DFT results

low-density amorphous InGaZnO4 (4.75 g/cm³), O atom (bonded to 1 In and 2 Ga; 2.57 Å from the defect) at an O vacancy (charge +2; the missing O was bonded to 3 In; nearest metals In at 2.3 Å, In at 2.5 Å, In at 2.7 Å, Ga at 3.2 Å and Ga at 3.6 Å) | HSE06 on r2SCAN geometries (remark: such values missed their lab check; a learned potential made the glass) | C_Q (e²qQ/h) of ¹⁷O: 5.79 MHz